| Formula | Space group | Case | Method | Remark | Mg 2p binding energy minus that of magnesium substituting for zinc in charge state 0 [eV] | Initial-state term of ΔE_B(Mg 2p) (reference: Mg on the Zn site, defect charge 0) [eV] | Final-state component of the Mg 2p CLS (vs. Mg_Zn with q = 0) [eV] |
|---|---|---|---|---|---|---|---|
| InGaZnO4 | P2/m | Mg on Zn's site next to interstitial F, Ga and Zn ordered in rows, charge -1, atom: Mg with 1 F at 1.91 Å and 5 O at 2.01 to 2.21 Å, part of the defect | r2SCAN ΔSCF | such values missed their lab check, which had only other elements; the frozen core may make Mg's shifts 10 to 20% too large | -0.39 | -0.44 | 0.05 |